Calculated properties

crystal & space group & case & theory & result \\
\hline
Sr6TiO8 & Fm-3m, cubic & - & hybrid DFT (HSE06) & lattice constant a 10.03 Å; density 4.623 g/cm³; mean distance to the nearest neighbour 2.284 Å; mean distance from Sr to its 6 nearest neighbours 2.537 Å \\
Au2Ag & Cmcm, orthorhombic & - & DFT (r2SCAN) & lattice constant a 4.136 Å; lattice constant b 12.26 Å; lattice constant c 4.125 Å; density 15.93 g/cm³; mean distance to the nearest neighbour 2.897 Å; shortest distance between two atoms 2.888 Å \\
Co2AuS4 & I41/amd & Mn substituting for Au, 1 in 4 & DFT (r2SCAN) & lattice constant a 6.827 Å; lattice constant c 9.660 Å; mean distance from the doped site to its 4 nearest neighbours 2.328 Å; change in volume per atom -0.233 % \\
Ga7P4As2Sb & Cm, monoclinic & - & DFT (r2SCAN) & lattice constant a 6.865 Å; lattice constant b 3.968 Å; lattice constant c 22.83 Å \\
SbSI & C2/m & - & r²SCAN+D3(BJ) & lattice constant a 12.69 Å; lattice constant b 4.074 Å; lattice constant c 8.913 Å \\
ScPd6Ga2 & C2/m, monoclinic & - & DFT (r2SCAN) & lattice constant a 9.136 Å; lattice constant b 4.540 Å; lattice constant c 7.921 Å; density 9.915 g/cm³; mean distance to the nearest neighbour 2.546 Å; β of the conventional cell 123.0 ° \\
Ti4Ga2AlGe5 & C2, monoclinic & Zr_Ti (12-fold site), substituted fraction x = 1/16 & DFT (r2SCAN) & lattice constant a 5.245 Å; lattice constant b 5.245 Å; lattice constant c 14.26 Å; mean distance from the doped site to its 12 nearest neighbours 2.953 Å; change in volume per atom 0.934 % \\
TaMo4 & I4/mmm, tetragonal & Mn_Mo (8-fold site), substituted fraction x = 1/20 & DFT (r2SCAN) & lattice constant a 3.168 Å; lattice constant c 15.91 Å; mean distance from the doped site to its 8 nearest neighbours 2.739 Å; change in volume per atom -0.502 % \\